DFT results

Crystal & Space group & System & Theory & Result \\
\hline
BaCu3 & R-3m & on the lattice of BaPt3 & r2SCAN meta-GGA & mean nearest-neighbour (NN) spacing 2.744 Å; average distance from the Cu site to the atoms in its nearest-neighbour shell 2.706 Å \\
AlB2-type chromium diboride & - & shear strain of +2.25% between the [1$\bar{1}$00] and [11$\bar{2}$0] directions & r2SCAN meta-GGA & mean nearest-neighbour (NN) spacing 1.902 Å; shortest center-to-vertex distance in the Cr coordination polyhedron 2.287 Å; first-shell Cr bond distance (max.) 2.316 Å \\